First-principles data

Crystal	Space group	Case	Functional	Remark	Substitution energy [eV]
Ba2Pd4SbBi3	C222	Pt substituting for Pd (site 2 of 3), 1 in 12	MS-B86bl	doubtful: it includes the strain energy of another functional's geometry	0.20
A15 Ta3Au	Pm-3n	Na substituting for Au, 1 in 8	PBEsol	-	4.00